Calculated properties

| formula | symmetry | method | bulk modulus [GPa] | expt. |
|---|---|---|---|---|
| Ag<sub>3</sub>La<sub>2</sub>Zn | Cm, monoclinic | PBEsol | 69 | - |
| InYAuAg | F-43m | LDA | 111 | - |
| ordered Cd<sub>0.2</sub>Hg<sub>0.4</sub>Zn<sub>0.4</sub>S | R3m, rhombohedral | PBEsol | 65 | - |
| KRbZnSe2 | Ima2 | N12 | 20 | - |
| GaSb | R-3m, rhombohedral | r2SCAN | 51 | GaSb (zincblende, F-43m): bulk modulus 57 GPa |
| CdAl2SeTe3 | P1 | MACE-MPA-0 (machine-learned potential) | 31 | - |
| CuMg<sub>3</sub>Rh<sub>2</sub> | Cmmm, orthorhombic | HSEsol | 114 | - |
| Al<sub>3</sub>Rh | Cmcm, orthorhombic | PET-OMat-S (machine-learned potential) | 111 | - |
| Ga2LuAlS6 | R3 | PBEsol | 86 | - |
| ScRhSe | F-43m | LDA | 136 | - |
| MoTaW<sub>4</sub> | Cmmm, orthorhombic | PET-OMAD-S (machine-learned potential) | 269 | - |
| Ge<sub>2</sub>Ru<sub>6</sub>Si | P-6, hexagonal | PBEsol | 246 | - |